RPBE predicts that Al(Ti) Σ11 (113)/[1-10] symmetric tilt grain boundary, fcc Al host with Ti at the boundary (0.93 nm² per solute atom) (remark: the same calculation in r2SCAN missed its lab check; may depend on the cell's size) has a segregation energy from a substitutional site in bulk Al (negative if bound) (most stable site) of -0.06 eV.